DFT results

Compound, Case, Theory, Remark, in-plane stress along the 7.47 Å cell edge in the bulk crystal at the same strain (tensile positive) [GPa], in-plane normal stress of the equally strained bulk transverse to the 7.47 Å lattice vector (positive in tension) [GPa], Magnitude of the in-plane shear stress along the 7.47 Å cell edge in the bulk crystal at the same strain [GPa], σ_surf along the 7.47 Å cell vector (tension-positive convention) [N/m], Tension-positive surface stress at right angles to the cell's 7.47 Å side [N/m], Absolute shear surface stress along the 7.47 Å lattice vector [N/m]
"freestanding HfO2 membrane with (211) faces and 5 cation layers, derived from the antipolar orthorhombic Pbca polymorph", "indices based on a 10.0 × 5.2 × 5.0 Å unit cell, +3% in-plane biaxial strain, no adsorbates", r2SCAN+rVV10, not checked against measurements, 11.17, 11.70, 0.95, 0.50, -0.56, 1.47